[SG4] BiPb2Zn2AsSb2 in P1, triclinic: energy of formation = 0.16 eV per atom